Computed values

compound & symmetry & case & functional & remark & result \\
\hline
CaV6O16 & Pm & temperature: 300 & Boltzmann equation in r2SCAN & - & directionally averaged lattice thermal conductivity κ_L at 300 K from the r2SCAN phonon BTE 3.24 W/(m K); lowest principal lattice thermal conductivity at 300 K from the phonon Boltzmann equation with r2SCAN force constants 1.12 W/(m K); lattice thermal conductivity anisotropy ratio κ_max/κ_min at 300 K (BTE, r2SCAN) 6.06; average frequency-normalised phonon linewidth at 300 K (Boltzmann transport, r2SCAN) 3.16 %; proportion of κ_L due to wave-like phonon tunnelling at 300 K (Boltzmann equation, r2SCAN) 17.67 % \\
Bi1 Sc5 Te10 Tl2 & #12 & - & hybrid DFT (HSE06) & - & theoretical energy band gap 1.07 eV \\
Al1 Li1 S4 Sn1 & #82 & - & r2SCAN+rVV10 & - & total magnetic moment per atom 0.00 μB/atom \\
Ga(SeO4)F & C2/c & - & hybrid DFT (HSE06) & - & enthalpy of formation -1.32 eV/atom \\
Ti2O3 & Pbca & - & r2SCAN+U with independent particles and r2SCAN+U's gap, where absorption reaches 1 per μm & - & absorption onset (α = 1 μm⁻¹) 1.26 eV \\
Al1 C4 N14 Na1 O1 Si6 & #4 & - & PBE0 & without LO-TO splitting & top zone-centre optical mode 2416 1/cm \\
Be3 Co1 S4 & #215 & - & DFT (r2SCAN) & - & atomic volume 15.5 Å³ per atom \\
stannite-type CuZn₂GaSe₄ & - & carriers: electrons & a model fitted to full electron-phonon transport (PBEsol, on bands fitted to HSE06's) & - & highest direction-averaged electron power factor (PF), modelled by a fit to full matrix elements 8.6 μW/(cm K²) \\
C2 Ta1 V1 & #166 & - & DFT (r2SCAN) & - & maximum magnetic moment on an individual atom 0.57 Bohr magnetons; magnetisation μ_0M 0.00 T; abs(P(E_F)) 0.00 %; energy change from FM to the most stable non-FM ordering -11 meV per magnetic atom \\
Hf2 O9 Ta2 & #15 & - & DFT (r2SCAN) & - & incompressibility 160 GPa \\
Cu9Sc5Se12 & Cm & - & r2SCAN+rVV10 & - & G 34 GPa; modulus of elasticity in tension 88 GPa \\
BP (boron phosphide) & #186 & (112̄0)-oriented surface & r2SCAN+rVV10 & - & IP 5.65 eV \\